H2 adsorbed on Mo(110) precovered with 1.7 (Cp) per nm², 1.75 nm² cell | rev-vdW-DF2 (remark: this method missed its lab check on clean surfaces; it may split as it lands; the clean surface's cell may differ in width) | change in adsorption energy from the clean surface (positive if weaker): 0.02 eV
rhombohedral perovskite AlLaO3, substitutional N impurity at the O site, charge +3, atom: Al with 4 O at 1.72 to 1.96 Å and 1 N at 1.83 Å, 1.8 Å from the defect | DFT-r2SCAN | Bader charge of Al (ground state): 2.47 e | change in the Bader charge of Al (from the perfect crystal): -0.05 e
amorphous InGaZnO4, O atom (bonded to 1 In, 1 Ga and 2 Zn; 2.86 Å from the defect) at an O vacancy holding one H (charge +1; as H on metal; the missing O was bonded to 1 In, 1 Ga and 2 Zn; nearest metals Ga at 2.0 Å, Zn at 2.2 Å, Zn at 2.4 Å, In at 3.0 Å and Ga at 3.1 Å) | DFT-r2SCAN (remark: not checked against measurements; a learned potential made the glass; without the cell's charged background, about 0.2 eV higher per unit of positive charge; with the core hole its sign may differ) | initial-state O 1s binding-energy shift (relative to its element's mean in the defect-free film): -0.34 eV | initial-state O 1s binding-energy shift (relative to the same atom without the defect): -0.15 eV
amorphous InZnO_x (In/Zn = 1/5), O atom (bonded to 4 Zn; 3.39 Å from the defect) at an O vacancy (charge 0; the missing O was bonded to 1 In and 4 Zn; nearest metals Zn at 1.7 Å, Zn at 1.7 Å, In at 2.3 Å, Zn at 2.3 Å and Zn at 2.4 Å) | HSE06 on r2SCAN geometries (remark: such values missed their lab check; a learned potential made the glass; it may ionize in a larger cell) | quadrupole coupling C_Q of ¹⁷O: -2.96 MHz
amorphous 5:1:3 indium-gallium-zinc oxide, In atom (bonded to 6 O; 2.52 Å from the defect) at interstitial H (charge +1; as a hydroxyl; nearest metals Zn at 2.2 Å, Ga at 2.4 Å, In at 2.5 Å, In at 2.8 Å and In at 2.9 Å) | DFT-r2SCAN (remark: not checked against measurements; a learned potential made the glass; without the cell's charged background, about 0.2 eV higher per unit of positive charge; with the core hole its sign may differ) | initial-state In 1s binding-energy shift (relative to its element's mean in the defect-free film): 0.23 eV | initial-state In 1s binding-energy shift (relative to the same atom without the defect): 0.00 eV
reaction Ru(chd)(CO)3* → Ru(CO)3* + chd* on Ru(10-11), chd: 1,3-cyclohexadiene | r2SCAN+rVV10//rev-vdW-DF2 (remark: the same calculation in rev-vdW-DF2 missed its lab check; the saddle has no imaginary mode on a rigid slab; the barrier may be too low, as DFT didn't follow the whole path; an earlier saddle may be higher) | activation barrier from the adsorbed reactant: 0.29 eV | energy of the transition state relative to the gas-phase reactant: -4.93 eV
(10-10) face of AlN whose topmost Al atoms each carry one NH2 and whose topmost N atoms each carry one H, band of the antisymmetric N-H stretch of weakly hydrogen-bonded NH2 bonded to Al and Hf (one mode per cell) at the reacting site after the step N-H* + Hf(NMe2)4 → N-Hf(NMe2)3* + HNMe2, computational cell 0.9 nm² in area | DFT-PBEsol (remark: not checked against measurements; the product may have lower forms; rough, from few k-points) | infrared intensity (per cell, summed over both in-plane directions): 91 km/mol
dissociative electron capture by gaseous BH2(CF3) to give BH(CF3) + H⁻ | B2GP-PLYP-D3(BJ)//ωB97X-D3(BJ) (remark: not checked against measurements) | thermochemical threshold energy at 0 K: 3.98 eV
amorphous WO3 with 4.1 OH/nm² (model of the native oxide on W), reaction [C4H9O3P]H* + Ru(EtCp)2 → [C4H9O3P]Ru(EtCp)* + EtCpH (Ru(EtCp)2 = bis(ethylcyclopentadienyl)ruthenium) at a full inhibitor layer of butylphosphonic acid (bound by BuPO3H2 + OH* → PC4H10O3* + H2O; 1.4 per nm²), less one molecule per cell,, 1.46 nm² of surface per supercell | HSE06-D3(BJ)//r2SCAN+rVV10 (remark: not checked against measurements; one patch of a glass that a learned potential made) | transition-state energy (relative to the separated reactants): 1.12 eV | activation barrier (from the adsorbed state): 2.61 eV | reaction energy (from the separated reactants to the adsorbed products): 0.05 eV | reaction energy (from the separated reactants to the separated products): 1.92 eV
interstitial O in a stack of orthorhombic Hf0.5Zr0.5O2 between TiN(111) electrodes with 5.6 more O per nm², 7.5 Å from the electrode's outer plane at interface 1, in the orthorhombic Hf0.5Zr0.5O2, 6.3×10¹³ per cm² | DFT-r2SCAN (remark: one site in one model) | number of Bader electrons that the electrode gains from the defect: -0.76 | Bader charge of the O atom: -1.33 e | length of the O atom's shortest bond, to Hf: 2.02 Å
α-cristobalite SiO2(101) precovered with 4.9 F/nm², with 1.8 O/nm² each then replaced by 2 F, reaction O(surface) + 2 HF(g) → 2 F(surface) + H2O(g), periodic surface cell, 1.63 nm² in area | r2SCAN+rVV10 (remark: not checked against measurements) | mean reaction energy (from zero up to this coverage): -0.79 eV | mean reaction energy (from 1.2 per nm² up to this coverage): -0.63 eV
Hacac adsorbed on Pt(111), Hacac: acetylacetone (enol) | detailed balance with unit sticking on optB88-vdW//rev-vdW-DF2 (remark: the same calculation in rev-vdW-DF2 missed its lab check on binding energies) | log10 of the desorption rate constant in s⁻¹ (200 °C): 6.8 | log10 of the desorption rate constant in s⁻¹ (300 °C): 8.9 | log10 of the desorption rate constant in s⁻¹ (400 °C): 10.4